Simulation summary

LiBeGaAs2 (space group No. 115) was studied in DFT-r2SCAN, where its donor level depth E_C − E_D (hydrogenic model) equals 18.0 meV, its effective Bohr radius of a hydrogenic donor equals 29.5 angstrom and its static permittivity ε_s in the screened Coulomb potential of a point charge equals 13.5.

Within DFT-r2SCAN, Ag2HgGeS4 (space group No. 121) is found to have a donor level depth E_C − E_D (hydrogenic model) of 8.6 meV, an effective Bohr radius of a hydrogenic donor of 60.7 angstrom and a static permittivity ε_s in the screened Coulomb potential of a point charge of 13.9.

Within DFT-PBEsol, LuCuSeS (space group P3m1) is found to have a donor level depth E_C − E_D (hydrogenic model) of 63.3 meV, an effective Bohr radius of a hydrogenic donor of 6.8 angstrom and a static permittivity ε_s in the screened Coulomb potential of a point charge of 16.4.

Within DFT-r2SCAN, Zn3GeAs2S2 (space group P-4m2) is found to have a donor level depth E_C − E_D (hydrogenic model) of 12.3 meV, an effective Bohr radius of a hydrogenic donor of 50.7 angstrom and a static permittivity ε_s in the screened Coulomb potential of a point charge of 11.5.

NaInSe2 (space group No. 166) was studied in r2SCAN+rVV10, where its donor level depth E_C − E_D (hydrogenic model) equals 28.2 meV, its effective Bohr radius of a hydrogenic donor equals 17.1 angstrom and its static permittivity ε_s in the screened Coulomb potential of a point charge equals 14.9.

LaSb3S6 (space group P21/m) was studied in r2SCAN+D4, where its donor level depth E_C − E_D (hydrogenic model) equals 12.9 meV, its effective Bohr radius of a hydrogenic donor equals 16.2 angstrom, its E_b (hydrogenic acceptor) equals 20.9 meV, its effective Bohr radius of a hydrogenic acceptor equals 10.3 angstrom and its static permittivity ε_s in the screened Coulomb potential of a point charge equals 36.4.

beta-SnF2 was studied in DFT-r2SCAN, where its donor level depth E_C − E_D (hydrogenic model) equals 151.1 meV, its effective Bohr radius of a hydrogenic donor equals 4.1 angstrom and its static permittivity ε_s in the screened Coulomb potential of a point charge equals 13.5.

NaHoTi2O6 (space group Pmn21) was studied in DFT-r2SCAN, where its donor level depth E_C − E_D (hydrogenic model) equals 5.1 meV, its effective Bohr radius of a hydrogenic donor equals 19.8 angstrom and its static permittivity ε_s in the screened Coulomb potential of a point charge equals 74.8.